{"formula": "cubic gallium arsenide", "case": "manganese in an interstitial position", "xc": "HSE", "remark": "a lower state may be missing; spin-orbit coupling matters here, and is left out; less sure for a partly filled d or f shell; this method missed its lab check", "transition level above valence band (+2/+1) [eV]": 1.15, "transition level below conduction band (+2/+1) [eV]": 0.20}
{"formula": "beta-silicon nitride", "sg": "P63/m, #176", "case": "substitutional arsenic impurity at the nitrogen site, charge -1, spin 1/2, on the N site with 3 Si at a mean 1.74 Å, about C1 symmetry, nucleus: N with 3 Si at 1.70 to 1.77 Å, 1.77 Å from the atom with the most spin", "xc": "r2SCAN on HSE06 geometries", "remark": "this charge is never the stable one", "quadrupole coupling eQVzz/h of ¹⁴N [MHz]": -2.33, "net spin on the atom (in its Voronoi cell) [electrons]": 0.056}
{"formula": "one iron atom on an unsupported, defect-free monolayer of 1H-WS2", "xc": "r2SCAN+rVV10", "remark": "not checked against measurements", "barrier to pass through the sheet from where it lands [eV]": 2.61}
{"formula": "pair of neutral S and Hf atoms in vacuum", "case": "pair energy minus the sum of the isolated-atom energies, lowest state found", "xc": "scalar-relativistic r2SCAN", "remark": "not checked against measurements; lacks spin-orbit coupling, which matters here", "interaction energy (1.5 Å apart) [eV]": 9.565, "interaction energy (1.6 Å apart) [eV]": 3.485, "interaction energy (1.8 Å apart) [eV]": -3.247, "interaction energy (2 Å apart) [eV]": -5.781}
{"formula": "low quartz (silica)", "case": "vacancy-hydrogen pair (V_Si–H_i), charge -2, spin 1/2, about C1 symmetry, nucleus: O with 1 H at 1.40 Å and 1 Si at 1.55 Å, 2.77 Å from the atom with the most spin", "xc": "DD-PBE0 on HSE06 geometries", "isotropic ¹⁷O hyperfine coupling a [MHz]": -5.97, "axial ¹⁷O hyperfine coupling b (A∥ = a + 2b) [MHz]": -2.40, "quadrupole coupling eQVzz/h of ¹⁷O [MHz]": -2.93, "net spin on the atom (in its Voronoi cell) [electrons]": 0.011}
{"formula": "BH2OH adsorbed on Mo(321)", "xc": "rev-vdW-DF2", "zero-point energy change on adsorption [eV]": -0.02, "net Bader charge on the adsorbate [e]": -0.84, "work function change on adsorption (one adsorbate per 1.11 nm²) [eV]": -0.44, "highest harmonic wavenumber of the adsorbate [cm-1]": 3526}
{"formula": "In-Zn-O in the amorphous phase (In:Zn at. ratio 2:1)", "case": "O atom (of those within 4 Å) whose 1s level changes most at interstitial H (charge -1)", "xc": "LAK ΔSCF on r2SCAN geometries", "remark": "not checked against measurements; a learned potential made the glass; some sites aren't minima in HSE06; most sites probably have a lower form", "scatter (1σ) of the core-level O 1s binding-energy shift (over 8 sites) [eV]": 0.29}
{"formula": "amorphous In-Zn oxide (In:Zn = 1:1)", "case": "O atom (bonded to 2 In and 2 Zn; 3.33 Å from the defect) at an O vacancy holding one H (charge +1; as H on metal; the missing O was bonded to 3 In and 1 Zn; nearest metals Zn at 2.0 Å, In at 2.2 Å, In at 2.2 Å, In at 2.7 Å and Zn at 3.3 Å)", "xc": "LAK on r2SCAN geometries", "remark": "such values missed their lab check; a learned potential made the glass", "quadrupole coupling C_Q of ¹⁷O [MHz]": -1.61}
{"formula": "Ruddlesden-Popper Sr4Ti3O10", "case": "(001) film at -1% biaxial strain, space group Cmce", "xc": "r2SCAN+rVV10", "remark": "not checked against measurements", "share of O in the valence band edge": 0.97, "share of Ti in the conduction band edge": 0.95}
{"formula": "InGaZnO4 with an amorphous structure", "case": "Ga atom (bonded to 4 O; 3.13 Å from the defect) at an O vacancy holding one H (charge -1; as H on metal; the missing O was bonded to 2 In, 1 Ga and 1 Zn; nearest metals Zn at 1.6 Å, Ga at 2.2 Å, In at 2.4 Å, Ga at 3.1 Å and In at 3.3 Å)", "xc": "LAK on r2SCAN geometries", "remark": "such values missed their lab check; a learned potential made the glass; metals trap two of the electrons, and in HSE06 such forms are almost never as stable as charge +1", "quadrupole coupling C_Q of ⁷¹Ga [MHz]": 18.7}
{"formula": "monoclinic arsenic triselenide", "sg": "P21/c, #14", "case": "substitutional boron impurity at the arsenic site, at the 4e position coordinated by 3 Se atoms, mean bond length 2.42 Å, optimal growth conditions for incorporation, with B and As chemical potentials of -0.44 and -0.29 eV referenced to the pure elements", "xc": "r2SCAN+rVV10 with HSE06 band edges", "remark": "not checked against measurements", "formation energy with Fermi level at valence band top (charge 0) [eV]": 0.80, "formation energy with Fermi level in mid gap [eV]": 0.80}
{"formula": "vacancy-compensated Sr-doped HfO2 (monoclinic, P21/c) with 3.12% Sr on cation sites and 1.56% vacancies on O sites", "case": "ε_xx = ε_yy = -1% referred to the polar phase's (001) plane, this phase's own lowest-energy orientation, one SQS realization, Hf31SrO63", "xc": "r2SCAN+rVV10", "remark": "not checked against measurements", "shortest edge of the pseudocubic cell [Å]": 4.972, "middle edge of the pseudocubic cell [Å]": 5.191, "longest edge of the pseudocubic cell [Å]": 5.299}